Crystal	System	Theory	Remark	Result
pristine (001) facet of monoclinic-phase HfO2	ordered monolayer of the thiol C6H5F9S (R-SH → RS* + H*, R = 1H,1H,2H,2H-perfluorohexyl, H* on a surface anion), coverage 2.53 molecules nm⁻², 2 per surface cell	optB88-vdW on rev-vdW-DF2 geometries	not checked against measurements; the surface may rebuild to a lower form	monolayer formation energy per molecule from the uncoated substrate and the vapor (negative values favorable) -2.35 eV
clean h-La2O3(0001) surface	ordered monolayer of the sulfonic acid C4H10O3S (R-SO3H → RSO3* + H*, R = butyl, H* on a surface anion), coverage 4.99 molecules nm⁻², 2 per surface cell	r2SCAN+rVV10 on rev-vdW-DF2 geometries	not checked against measurements; includes a rearrangement of the surface	monolayer formation energy per molecule from the uncoated substrate and the vapor (negative values favorable) -2.62 eV
clean silver (111) surface	ordered monolayer of the phosphonic acid C2H7O3P (R-PO(OH)2 → RPO3H* + ½ H2, R = ethyl), coverage 4.63 molecules nm⁻², 1 per surface cell	r2SCAN+rVV10 on rev-vdW-DF2 geometries	not checked against measurements	monolayer formation energy per molecule from the uncoated substrate and the vapor (negative values favorable) -1.43 eV; surface work function prior to functionalisation 4.53 eV
bare RuO2(110) surface	ordered monolayer of the sulfonic acid C8H18O3S (R-SO3H → RSO3* + H*, R = octyl, H* on a surface anion), coverage 5.1 molecules nm⁻², 2 per surface cell	BEEF-vdW on rev-vdW-DF2 geometries	not checked against measurements; r2SCAN+rVV10's magnetism here may be an artefact; not every molecule is bonded to the surface; protons moved, so the layer isn't quite the equation's product; without spin, though the layer may be magnetic	monolayer formation energy per molecule from the uncoated substrate and the vapor (negative values favorable) -1.97 eV